Calculated properties

Pd6BiTe2 (space group I4mm) by r²SCAN -> DOS within ~0.2 eV of E$_{F}$ 0.517 states/eV per atom